First-principles data

1. aqueous oxidation of the Si-C bond of Si(OH)3-CH2SiH3 (a cluster model of SiC or SiCO) by HO2⁻, with 3 extra water molecules treated explicitly, 1 mol L⁻¹ etchant, oxidation via a multistep mechanism: ωB97M-V/C-PCM//B3LYP-D4 (remark: this method missed its lab check) G(reactant complex) − G(separated reactants) at 25 °C -15.8 kJ/mol, ΔG‡(TS1) vs. separated reactants (Si–O formation, 25 °C) 23.2 kJ/mol, Gibbs free energy change for forming the intermediate adduct from the separated reactants at 25 °C 14.4 kJ/mol, relative free energy of the product complex (PC) at 25 °C, with the sum of the isolated reactants set to zero -316.9 kJ/mol
2. aqueous cleavage of the Ge-H bond of GeH(GeH3)2-H (a cluster model of germanium) by HO2⁻ (keeping its O-O bond), direct reaction in 1 M etchant without forming an adduct, 3 extra explicit solvent waters: ωB97M-V/C-PCM//B3LYP-D4 (remark: this method missed its lab check) G(reactant complex) − G(separated reactants) at 25 °C 27.6 kJ/mol, free energy change at 25 °C from the separate reactants to the transition state for Ge-O bond making, Ge-H bond breaking and H transfer 124.7 kJ/mol, relative free energy of the product complex (PC) at 25 °C, with the sum of the isolated reactants set to zero 27.9 kJ/mol
3. aqueous In-As scission with HBr as the etching species (In(OH)₂(H₂O)-AsH₂ cluster for InAs), 3 extra explicit H2O, [preassociated etchant] = 1 M, via initial coordination of the entering group to the metal: PBE0-D3(BJ)/SMD//B3LYP-D4 (remark: this method missed its lab check; includes the metal's uptake of water; the metal may hold too few waters) G(reactant complex) − G(separated reactants) at 25 °C -52.4 kJ/mol, ΔG‡(TS1) vs. separated reactants (In–Br formation, 25 °C) -36.2 kJ/mol, G_rel of the 1st intermediate (intact bond, new metal-bound group other than H2O, T = 25 °C, referenced to separated reactants) -81.4 kJ/mol, ΔG‡ of TS2 (3 H transfers) measured from the separated reactants at 25 °C 12.3 kJ/mol, ΔG of the second intermediate vs. separated reactants (bond intact, new ligand other than H2O on the metal, 25 °C) -14.7 kJ/mol, Gibbs energy ΔG of the In–As bond-breaking transition state TS3 at 25 °C referenced to infinitely separated reactants -4.1 kJ/mol
4. the aqueous cleavage of the Si-F bond of SiH3-F by water (helped by HF), 3 further explicit waters, etchant at 1 mol/L, associative path: LC-ωPBE-D3(BJ)/SMD//B3LYP-D4 (remark: this method missed its lab check) G(reactant complex) − G(separated reactants) at 25 °C 27.0 kJ/mol, Gibbs free energy change for forming the intermediate adduct from the separated reactants at 25 °C 23.5 kJ/mol, relative Gibbs energy of TS2 at 25 °C (Si-F cleavage and 5 H transfers, separated reactants set to zero) 59.8 kJ/mol, relative free energy of the product complex (PC) at 25 °C, with the sum of the isolated reactants set to zero 45.6 kJ/mol
5. aqueous Si(OH)₂F-OSiH₃ + OH⁻ reaction (Si–O cleavage, SiO₂ cluster model), 1 M etchant, 2 more waters treated explicitly, associative channel: LC-ωPBE-D3(BJ)/SMD//B3LYP-D4 (remark: this method missed its lab check) G(reactant complex) − G(separated reactants) at 25 °C -32.6 kJ/mol, ΔG‡(TS1) vs. separated reactants (Si–O formation, 25 °C) 25.7 kJ/mol, Gibbs free energy change for forming the intermediate adduct from the separated reactants at 25 °C -35.4 kJ/mol, Gibbs free energy of TS2 (Si–O bond cleavage) relative to the separated reactants at 25 °C -2.3 kJ/mol, relative free energy of the product complex (PC) at 25 °C, with the sum of the isolated reactants set to zero -26.5 kJ/mol
6. Ge-Ge cleavage by HF₂⁻(aq) in SiGe modeled as the Ge(SiH₃)₂(OH)-GeH₃ cluster, direct reaction in 1 M etchant without forming an adduct, 3 extra explicit solvent waters: ωB97M-V/SMD//B3LYP-D4 (remark: this method missed its lab check) G(reactant complex) − G(separated reactants) at 25 °C 22.3 kJ/mol, Gibbs free energy of the first transition state (Ge-F bond formation and Ge-Ge bond cleavage) relative to the separated reactants at 25 °C 124.3 kJ/mol, Gibbs energy of the first intermediate relative to the separated reactants (with the bond broken and a new group on the center, 25 °C) 116.3 kJ/mol, free energy of the second transition state (Ge-F bond formation with 2 hydrogen transfers) with respect to the isolated reactants at 25 °C 134.2 kJ/mol, free energy of intermediate 2, with the bond cleaved and a new group on the centre, relative to the isolated reactants at 25 °C 125.8 kJ/mol, relative free energy of the product complex (PC) at 25 °C, with the sum of the isolated reactants set to zero 6.1 kJ/mol
7. aqueous F⁻ etch step on SiN_x (cage cluster Si₄(NH)₆, Si-N bond broken at corner Si(NH₂)-NH, other corners H-passivated), 1 M etchant, 3 more waters treated explicitly, associative channel: LC-ωPBE-D3(BJ)/SMD//B3LYP-D4 (remark: this method missed its lab check) G(reactant complex) − G(separated reactants) at 25 °C 30.3 kJ/mol, ΔG‡(TS1) vs. separated reactants (Si–F formation, 25 °C) 57.1 kJ/mol, Gibbs energy change from the separated reactants to the first intermediate (adduct) at 25 °C 40.6 kJ/mol, ΔG(separated reactants → TS2) at 25 °C (H transfer) 52.5 kJ/mol, Gibbs free energy of the second intermediate (adduct) relative to the separated reactants at 25 °C 46.9 kJ/mol, Gibbs free energy change for forming the third intermediate (adduct) from the isolated reactants at 25 °C 43.9 kJ/mol
8. water attack on cluster-modeled TiO₂ (Ti(OH)₂F-OTi(OH)₃) with Ti-O bond rupture in aqueous solution, hydrolysis in pure water, 3 additional explicit water molecules: ωB97M-V/SMD//B3LYP-D4 (remark: this method missed its lab check; includes the metal's uptake of water; the metal may hold too few waters; forms with a further bridge, which can be much lower, were left out) G(reactant complex) − G(separated reactants) at 25 °C -2.4 kJ/mol, G(TS) − ΣG(isolated reactants) for Ti–O bond cleavage at 25 °C 39.4 kJ/mol, relative free energy of the product complex (PC) at 25 °C, with the sum of the isolated reactants set to zero 32.3 kJ/mol
9. water attack on cluster-modeled SiO₂ (Si(OH)₃-OSiF₃) with Si-O bond rupture in aqueous solution, model with 3 extra explicit waters, reacting associatively in pure water: r2SCAN-D4/SMD//B3LYP-D4 (remark: this method missed its lab check) G(reactant complex) − G(separated reactants) at 25 °C 2.3 kJ/mol, ΔG‡(TS1) vs. separated reactants (Si–O formation, 25 °C) 39.0 kJ/mol, Gibbs energy change from the separated reactants to the first intermediate (adduct) at 25 °C 26.4 kJ/mol, Gibbs free energy of the second intermediate (adduct) relative to the separated reactants at 25 °C 41.3 kJ/mol, Gibbs energy ΔG of the Si–O bond-breaking transition state TS3 at 25 °C referenced to infinitely separated reactants 64.8 kJ/mol, relative free energy of the product complex (PC) at 25 °C, with the sum of the isolated reactants set to zero 13.5 kJ/mol
10. Ga-P bond oxidation in an aqueous medium with Br₂ as the oxidizing agent (GaP represented by a Ga(OH)₂(H₂O)-PH₂ cluster), with 3 extra water molecules treated explicitly, 1 mol L⁻¹ etchant, oxidation via a multistep mechanism: ωB97M-V/SMD//B3LYP-D4 (remark: this method missed its lab check; includes the metal's uptake of water; the metal may hold too few waters) G(reactant complex) − G(separated reactants) at 25 °C 10.1 kJ/mol, Gibbs energy of the first intermediate relative to the separated reactants (with the bond whole and no new group other than water on the metal after the oxidant has split, 25 °C) -136.1 kJ/mol, Gibbs energy of the second intermediate relative to the separated reactants (with the bond whole and no new group other than water on the metal after the oxidant has split, 25 °C) -152.7 kJ/mol, Gibbs energy of the third intermediate relative to the separated reactants (with the bond whole and a new group other than water on the metal after the oxidant has split, 25 °C) -164.3 kJ/mol, G(TS4) − G(separated reactants) for Ga-P cleavage at 25 °C -157.0 kJ/mol, relative free energy of the product complex (PC) at 25 °C, with the sum of the isolated reactants set to zero -270.6 kJ/mol
11. aqueous cleavage of the Si-O bond of SiH2(SiH3)-OH (a cluster model of silicon) by HF2⁻, 1 M etchant, 3 more waters treated explicitly, associative channel: ωB97M-V/SMD//B3LYP-D4 (remark: this method missed its lab check) G(reactant complex) − G(separated reactants) at 25 °C 19.7 kJ/mol, ΔG‡(TS1) vs. separated reactants (Si–F formation, 25 °C) 54.7 kJ/mol, Gibbs free energy change for forming the intermediate adduct from the separated reactants at 25 °C 28.0 kJ/mol, relative Gibbs energy of TS2 at 25 °C (Si-O cleavage and 2 H transfers, separated reactants set to zero) 44.1 kJ/mol, relative free energy of the product complex (PC) at 25 °C, with the sum of the isolated reactants set to zero -8.8 kJ/mol
12. aqueous cleavage of the Si-O bond of Si(CH(CH3)2)(OH)2-OSiH3 (a cluster model of a low-k film or a silane's monolayer) by HF with H3O⁺, 3 extra explicit H2O, [preassociated etchant] = 1 M, associative mechanism: PBE0-D3(BJ)/SMD//B3LYP-D4 (remark: this method missed its lab check) G(reactant complex) − G(separated reactants) at 25 °C 23.4 kJ/mol, G(TS1) − ΣG(isolated reactants) at 25 °C (Si–F bond formation and 2 H transfers) 71.9 kJ/mol, Gibbs energy change from the separated reactants to the first intermediate (adduct) at 25 °C 33.1 kJ/mol, ΔG(separated reactants → TS2) at 25 °C (H transfer) 55.9 kJ/mol, Gibbs free energy of the second intermediate (adduct) relative to the separated reactants at 25 °C 56.9 kJ/mol, G(TS3, H transfer) − G(isolated reactants) at 25 °C 56.8 kJ/mol
13. cleavage of the Si–F bond by water, assisted by HF, in the SiH(SiH₃)₂–F cluster model of halogen-etched silicon in aqueous solution, direct reaction in 1 M etchant without forming an adduct, 3 extra explicit solvent waters: LC-ωPBE-D3(BJ)/SMD//B3LYP-D4 (remark: this method missed its lab check) G(reactant complex) − G(separated reactants) at 25 °C 27.9 kJ/mol, G_rel of the TS (Si–O formation + Si–F scission + 5 H transfers, 25 °C, zero at isolated reactants) 62.9 kJ/mol, relative free energy of the product complex (PC) at 25 °C, with the sum of the isolated reactants set to zero 41.8 kJ/mol
14. Si-Cl bond cleavage in Si(SiH₃)₃-Cl (cluster model of halogen-etched Si) by aqueous HF₂⁻, direct reaction in 1 M etchant without forming an adduct, 3 extra explicit solvent waters: PBE0-D3(BJ)/SMD//B3LYP-D4 (remark: this method missed its lab check) G(reactant complex) − G(separated reactants) at 25 °C 28.3 kJ/mol, relative free energy of the product complex (PC) at 25 °C, with the sum of the isolated reactants set to zero -16.9 kJ/mol
15. the aqueous cleavage of the Zr-N bond of Zr(OH)3-NHZr(OH)3 (a cluster model of the oxidised surface of a nitride of Zr) by F⁻, 3 further explicit waters, etchant at 1 mol/L, a path on which the metal first binds the new group: LC-ωPBE-D3(BJ)/SMD//B3LYP-D4 (remark: this method missed its lab check; includes the metal's uptake of water; the metal may hold too few waters; forms with a further bridge, which can be much lower, were left out) G(reactant complex) − G(separated reactants) at 25 °C -117.4 kJ/mol, ΔG‡(TS1) vs. separated reactants (Zr–F formation, 25 °C) -100.6 kJ/mol, ΔG(separated reactants → intermediate) at 25 °C, with the bond still intact and a new ligand other than water on the metal -163.6 kJ/mol, Gibbs free energy of TS2 (Zr–N bond cleavage) relative to the separated reactants at 25 °C -103.3 kJ/mol, relative free energy of the product complex (PC) at 25 °C, with the sum of the isolated reactants set to zero -193.3 kJ/mol
16. aqueous Si(OH)₃-OSiH₃ + HF₂⁻ reaction (Si–O cleavage, SiO₂ cluster model), 1 further explicit water, etchant at 1 mol/L, associative path: r2SCAN-D4/SMD//B3LYP-D4 (remark: this method missed its lab check; with so few waters the separated reactants lie too high, so the etchant seems too reactive) G(reactant complex) − G(separated reactants) at 25 °C -2.2 kJ/mol, ΔG‡(TS1) vs. separated reactants (Si–F formation, 25 °C) 35.3 kJ/mol, Gibbs free energy change for forming the intermediate adduct from the separated reactants at 25 °C 17.2 kJ/mol, ΔG(TS2, Si–O cleavage + H transfer) vs. separated reactants at 25 °C 33.9 kJ/mol, relative free energy of the product complex (PC) at 25 °C, with the sum of the isolated reactants set to zero -1.8 kJ/mol